formula, space group, system, method, remark, result
monoclinic Ti3B4, C2/m, "point defect Ag_Ti (7-fold site), 1 in every 15 substituted", PBEsol, -, energy of substitution 3.29 eV
tetragonal Al5Co4Mn, P4/mmm, -, r²SCAN, doubtful, compression modulus 152 GPa
cubic Co4V4Si3Ge, P-43m, -, PBEsol, doubtful, hole conductivity effective mass (directional harmonic mean) 0.684 m0
CoPt5Ni6, Immm, "(001) surface, 5.6 Å film", PBEsol, -, total magnetic moment per atom 0.69 μB/atom
tetragonal TiZr2Hf2N5, I4mm, "(110) face, d_slab = 6.7 Å", HSE06, -, density of states N(E) averaged over approximately EF ± 0.2 eV 0.296 states/eV per atom
SrAgCu2Sb2, P-3m1, "(10-10) surface, 11.4 Å film", HISS, -, density of states N(E) averaged over approximately EF ± 0.2 eV 0.342 states/eV per atom
trigonal VW3S7Te, P3m1, "point defect Ga_W (site 1 of 3), 1 in every 12 substituted", PBEsol+DMFT, -, maximum long-time d-shell magnetic moment in the paramagnetic phase 0.741 μB; instantaneous d-shell moment (maximum over sites) 1.952 μB
tetragonal NbYSi, P4/nmm, -, r²SCAN, -, lattice parameter along the a axis 4.016 Å; length of lattice vector c 7.753 Å
ZrTaMo2S8, P-6m2, "neutral Mo vacancy, 36-atom cell", rMS-RPBEl, -, density of states N(E) averaged over approximately EF ± 0.4 eV 0.319 states/eV per atom
triclinic In4Mg7Ca3, P-1, "point defect Ba_Ca (18-fold site), 1 in every 6 substituted", optPBE-vdW, -, density of states N(E) averaged over approximately EF ± 0.4 eV 0.508 states/eV per atom
triclinic Ga7As5Sb2, P1, "neutral point defect Ga_As (site 3 of 5), relative to the pure elements, supercell of 28 atoms", r²SCAN, doubtful, E_form 1.84 eV
tetragonal La2CaO2, I4/mmm, "(100) face, d_slab = 8.2 Å", HSE12, -, work function Φ 2.46 eV
Ag2Te3S, Cc, -, PBEsol, -, shortest nearest-neighbor distance 2.624 Å
chalcostibite copper antimony disulphide, -, "vanadium on the copper site, 1 in every 8 substituted", r2SCAN+rVV10, doubtful: it includes the strain energy of another functional's geometry, energy of substitution 0.15 eV
monoclinic Mo2WNbC2, P21, "(001) face, d_slab = 18.2 Å", HSE06, -, work function Φ 3.84 eV
trigonal MoBaSbO6, P312, -, PET-OMAD-S (machine-learned potential), -, minimum optical phonon frequency ω_min at the Γ point (imaginary modes negative) 77.10 cm-1
triclinic NiBa2Te4O10Cl2, P-1, "neutral point defect v_O (site 1 of 5), relative to the pure elements, supercell of 38 atoms", PBEsol, -, E_form 2.76 eV
Fe5Pt, R-3m, "(11-20) surface, 5.8 Å film", r²SCAN, not the ground state, total magnetic moment per atom 2.66 μB/atom
hexagonal Ir6WNb, P-6m2, "neutral point defect H_i, 24-site supercell", SG4, -, density of states N(E) averaged over approximately EF ± 0.4 eV 0.465 states/eV per atom
Ca2RhF8, C2/m, "(001) surface, 12.7 Å film", HSE12s, -, highest spin moment of any atom 0.706 μB
orthorhombic CoFeCrYC, Pmmm, -, PBEsol+DMFT, -, maximum long-time d-shell magnetic moment in the paramagnetic phase 1.560 μB; instantaneous d-shell moment (maximum over sites) 2.385 μB
NiAl2O4, Fd-3m, "Ti substituting for Al, 1 in 8", PBEsol, -, density of states N(E) averaged over approximately EF ± 0.4 eV 0.444 states/eV per atom; DOS spin polarization near EF -99.91 %; total spin magnetic moment of the cell 7 μB; highest spin moment of any atom 1.447 μB
rhombohedral CuAgF6, R-3, -, SevenNet-0 (machine-learned potential), -, elastic stiffness c44 22.49 GPa; Poisson's ratio (Voigt–Reuss–Hill average) 0.228; vL (polycrystal) 3.057 km s⁻¹; polycrystalline transverse sound velocity 1.815 km s⁻¹; θD^el 243.9 K
hexagonal Ni3Ru3Mo2, P-6m2, "point defect Pt_Ru, 1 in every 9 substituted", PET-OMAD-S (machine-learned potential), -, energy of substitution -0.55 eV
monoclinic BiInTe2, Cm, -, GAM, -, average volume per atom 41.1 Å³/atom
LaCuO3, Ama2, "Zr substituting for La, 1 in 8", HSE06, -, computed widest DOS gap near the Fermi level EF 1.081 eV; computed energy separation between the highest filled and lowest empty states 0.236 eV; total spin magnetic moment of the cell 1 μB; highest spin moment of any atom 0.470 μB
monoclinic HgSn2MgTe4, P2/m, "neutral point defect v_Sn (site 2 of 2), 32-site supercell", HSE06, -, density of states N(E) averaged over approximately EF ± 0.4 eV 0.205 states/eV per atom
orthorhombic NiV5, Cmmm, -, MEAM (force field), without LO-TO splitting, maximum zone-center phonon frequency (no LO-TO splitting) 327 cm-1
cubic CuNiTe, F-43m, "neutral point defect v_Te, 24-site supercell", r²SCAN, -, density of states N(E) averaged over approximately EF ± 0.4 eV 0.547 states/eV per atom
ScBr2I, C2/m, "sheet, 1 layer", HISS, -, computed Eg^dir 4.387 eV
hexagonal Co5W, P-62m, "(10-10) face, d_slab = 11.3 Å", EAM (force field), -, surface energy σ 2.06 J/m^2
Sc3MnAl3Si2, P31m, -, GAM, not the ground state, density of states N(E) averaged over approximately EF ± 0.4 eV 0.578 states/eV per atom; DOS spin polarization near EF -30.90 %; highest spin moment of any atom 3.035 μB